First-principles data

| crystal | space group | theory | cell volume per atom [A^3/atom] |
|---|---|---|---|
| tetragonal Sr$_2$Ir$_2$InSi (strontium iridium indium silicide) | P4mm, #99 | hybrid DFT (HSE06) | 24.4 |